compound & system & theory & remark & formation energy with respect to 4 perovskite BaZrO$_3$ + 1 rock-salt BaO [meV per formula unit] \\
\hline
RP-phase Ba$_5$Zr$_4$O$_{13}$ & stress-free & LDA & not checked against measurements & -190.8 \\